Calculated properties

Compound; Case; Method; Remark; Result
transition state for S diffusion into Pd(111); between the most favorable on-surface site and the most favorable site in the first 2.15 Å below the surface, 1.7 S atoms/nm²; rev-vdW-DF2; -; "maximum host-atom displacement 1.93 Å; lattice distortion energy of the host 2.39 eV"
inward-diffusion transition state of H at the ferromagnetic Ni(111) surface; 10.5 H nm⁻² adsorbed layer with 5 atoms per cell, most weakly bound atom, between its lowest-energy site at depth 0 to 2.15 Å and that at depth 2.15 to 4.3 Å, other atoms of the layer left on the surface; rev-vdW-DF2; -; "Δr_max of the host atoms (due to all H in the cell) 0.12 Å; host deformation energy E_def (per cell, all H atoms combined) 0.31 eV"
Si-terminated NiSi2(111) with B at the transition state for inward diffusion; between the most favorable on-surface site and the most favorable site in the first 2.58 Å below the surface, 2.0 B atoms/nm²; rev-vdW-DF2; the saddle leads to a state with a displaced host atom; "maximum host-atom displacement 1.43 Å; lattice distortion energy of the host 2.70 eV"
atomic F adsorbed on stepped Rh(211); fluorine in the energetically favored site, area density 1.4 nm⁻²; rev-vdW-DF2; -; "maximum host-atom displacement 0.05 Å; lattice distortion energy of the host 0.05 eV"
subsurface interstitial N under the Mo/Si-terminated tetragonal MoSi2(110) surface; adsorbate density 5.6 N nm⁻² (3/cell), lowest-energy subsurface position of the weakest-bound atom for depths down to 2.15 Å, remaining adsorbates on the surface; rev-vdW-DF2; metastable, as a structure with another adatom moved lies lower; "Δr_max of the host atoms (due to all N in the cell) 1.06 Å; host deformation energy E_def (per cell, all N atoms combined) 2.51 eV"
atomic F on the Ru/Si-terminated CsCl-type RuSi(110) surface; the most weakly bound atom of an adsorbed layer of 5.5 F atoms/nm² (4 per cell), with the others left on the surface, most stable site; rev-vdW-DF2; metastable, as a structure with another adatom moved lies lower; "Δr_max of the host atoms (due to all F in the cell) 0.43 Å; host deformation energy E_def (per cell, all F atoms combined) 1.06 eV"
atomic B on the Si/Ti-terminated C54-TiSi2(131) surface; axes a < b < c, 1.4 B atoms/nm², most stable site; rev-vdW-DF2; -; "maximum host-atom displacement 0.45 Å; lattice distortion energy of the host 0.90 eV"
atomic F on the stepped Mo(321) surface; the most weakly bound atom of an adsorbed layer of 10.8 F atoms/nm² (6 per cell), with the others left on the surface, most stable site; rev-vdW-DF2; -; "Δr_max of the host atoms (due to all F in the cell) 0.18 Å; host deformation energy E_def (per cell, all F atoms combined) 0.66 eV"